Calculations on the reaction MoO2Cl2 → MoO2Cl* + Cl* at a full inhibitor layer of trimethoxy(propyl)silane (bound by Si(nPr)(OMe)3 + H* → SiC5H13O2* + CH4O; 2.5 per nm²), less one molecule per cell, on amorphous HfO2 with 6.7 OH per nm² (1.19 nm² cell, gas at 10 Pa) with transition-state theory on ωB97M-V//r2SCAN+rVV10 (remark: not checked against measurements; from a constrained structure, not a true saddle; one patch of a glass that a learned potential made; with estimated vibrations) yield a log10 of the rate constant from the adsorbed state in s⁻¹ at 400 °C of 10.2.